First-principles data

| Formula | Case | Functional | H-C distance (forming bond) [angstrom] | Mayer bond index for the forming H-C bond |
|---|---|---|---|---|
| transition state of the gas-phase reaction Hf(N(CH3)2)3Cp + C6H5OH → Hf(OC6H5)(N(CH3)2)3 + CpH | singlet path; second reactant: a molecular model of a phenolic hydroxyl; surface modeled: an oxidised carbon mask, or a resist | ωB97X-D3(BJ) | 1.32 | 0.57 |